With DFT-HSE06, we obtain for Si3C in P3m1, trigonal (pressure: 10 GPa) a computed energy band gap of 0.00 eV.
With DFT (LDA), we obtain for SrCaTe2 (strontium calcium telluride) in R-3m, rhombohedral (remark: doubtful: it includes the strain energy of another functional's geometry) a formation energy from the elements of -1.70 eV per atom.